Within DFT-r2SCAN, Ca8MgRh2 (C2/m) is found to have an interband ε2 (3 eV) of 5.3 and an interband ε2 (5 eV) of 2.9.